DFT results

Task: estimate the r²SCAN+rVV10 with independent particles and HSE06's gap result for tetragonal lead chloroiodide (space group P4/nmm) (gap: HSE06, wavelength: 589, thickness: 500).
Answer: IPA optical dielectric constant 6.42

Q: What does r²SCAN+U with independent particles and HSE06's gap give for CrVO4 (space group I41md) (gap: HSE06, wavelength: 589, thickness: 500)?
A: The IPA optical dielectric constant is 9.32.

Q: What does r²SCAN with independent particles and HSE06's gap give for GaTaO4 (space group Cmmm) (gap: HSE06, wavelength: 589, thickness: 500)?
A: The IPA optical dielectric constant is 4.39.

Task: estimate the r²SCAN with independent particles and HSE06's gap result for orthorhombic BaYCuS3 (space group Cmcm) (gap: HSE06, wavelength: 589, thickness: 500).
Answer: IPA optical dielectric constant 5.77